First-principles data

Formula  System  Theory  Remark  Stable charge across the gap of bixbyite In2O3 [e]
interstitial H near the interface of amorphous Al2O3 on bixbyite In2O3(001)  7.3 Å into the bixbyite In2O3 from interface 1, bonded to 1 O at charge +1, bonded to 2 In at charge -1  TASK  one site in one model; shallow levels aren't counted; its depth differs with its charge  1